DFT results

C substituting for N (site 3 of 3) in Ga4Al2N5P (R3) (1 in 10) was studied in MS-B86bl (remark: doubtful: it includes the strain energy of another functional's geometry), where its energy of substitution equals 2.78 eV.
Within optB88-vdW, a titanium-on-niobium substitution in NbV2 (#227) (1 in 8) (remark: doubtful: it includes the strain energy of another functional's geometry) is found to have an energy of substitution of 0.28 eV.
Within r2SCAN, an indium-on-tin substitution (site 1 of 7) in ordered Sn0.4375Ge0.375Si0.1875 (#6) (1 in 14) is found to have an energy of substitution of 0.14 eV.
Within rVV10, Ta substituting for Os in Li2OsCl6 (R-3) (1 in 4) is found to have an energy of substitution of -4.77 eV.